Calculated properties

Cl at the Σ13 (320)[001] symmetric tilt grain boundary in fcc Cu, 1.45 solute atoms per nm² / r2SCAN meta-GGA (remark: this method missed its lab check) / energy change on moving the solute from its most stable bulk Cu site to the most stable segregation site (negative if bound): -1.00 eV